DFT results

1. Ru(0001) bonded to ZnTiO3(0001) (ilmenite structure): r²SCAN+rVV10 equilibrium interfacial distance d_0 1.98 angstrom
2. arsenene/HgI2 heterobilayer: HSE06 with r²SCAN's spin-orbit shift theoretical E_g(bottom layer) 2.56 eV, theoretical E_g(top layer) 2.12 eV
3. Ca2 Ga2 S3 Se2 (space group Pbca): r2SCAN meta-GGA ΔH_f -1.41 eV per atom
4. cubic AlAs(100) with a tetragonal Ba2HfS4(001) overlayer: r²SCAN+rVV10 with HSE06 band edges valence-band edge of the film above that of the substrate -1.80 eV, conduction-band edge of the film above that of the substrate -2.15 eV
5. tetragonal YSi2(001) deposited on NaCl-type HoS(100): r²SCAN+rVV10 W_sep 1.66 J m-2, shortest distance across the interface 2.91 angstrom, V_CPD 2.08 eV
6. Mo0.5W0.5Te2/ZrS2 heterobilayer: HSE06 with r²SCAN's spin-orbit shift (remark: unreliable, as it has next to no gap) theoretical E_g(bottom layer) 1.98 eV, theoretical E_g(top layer) 1.29 eV
7. β-Al0.75Ga1.25O3/β-Al1.5Ga0.5O3 heterojunction on β-Al0.75Ga1.25O3(−201): a dielectric-dependent hybrid with spin–orbit coupling (remark: this method failed a lab check: barrier for holes) valence-band edge of the first layer above that of the second layer 0.261 eV
8. cubic ZnTe(110) with a rutile-type CoF2(110) overlayer: r²SCAN+rVV10 with HSE06 band edges valence-band edge of the film above that of the substrate -2.41 eV, conduction-band edge of the film above that of the substrate 0.521 eV
9. ZnPS3 on GaSe: HSE06 with r²SCAN's spin-orbit shift theoretical E_g(bottom layer) 2.98 eV, theoretical E_g(top layer) 3.43 eV
10. cubic PbTiO3(100) deposited on cubic ZnSe(100): r²SCAN+rVV10 W_sep 1.07 J m-2, shortest distance across the interface 1.94 angstrom, interface dipole Δ -0.429 eV
11. Cu1 Ge3 La3 (space group Imm2): r2SCAN meta-GGA density 6.61 g/cm^3, E_hull (compound itself excluded from the hull) 48 meV atom⁻¹, cohesive energy E_c 4.73 eV per atom, Fermi-level density of states 0.46 per eV per atom
12. tetragonal MnPd(001) deposited on orthorhombic Sb2Se3(100): r²SCAN+rVV10 (remark: this method failed a lab check: work of separation) W_sep 1.64 J m-2
13. MgCl2/Bi2Te2S heterobilayer: r²SCAN+rVV10 with HSE06 band edges (remark: this method failed a lab check: barrier for holes) valence-band edge of the bottom layer above that of the top layer 3.58 eV
14. orthorhombic TaNi3(001) deposited on trigonal Ge2Sb2Te5(0001): r²SCAN+rVV10 shortest distance across the interface 2.39 angstrom, interface dipole Δ 0.503 eV
15. cubic SrTl(110)/orthorhombic Sc2Te3(001) contact: r²SCAN+rVV10 with HSE06 band edges (remark: this method failed a lab check: a barrier's change between two metals on one substrate) electron injection barrier 0.0893 eV, hole injection barrier 0.239 eV
16. hexagonal Mg(0001) deposited on tetragonal BaO2(001): r²SCAN+rVV10 shortest distance across the interface 1.90 angstrom, interface dipole Δ 1.36 eV